Computed values

A (100)-oriented surface of tetragonal Al2LaPd5 (space group I4/mmm) (8.3 Å film) was studied in r²SCAN, where its surface energy equals 1.4 J m-2.
Within GGA-PBEsol, tetragonal C3Hf2V (space group I4/mmm) (remark: without LO-TO splitting) is found to have a highest optical phonon frequency at Γ of 762 cm⁻¹.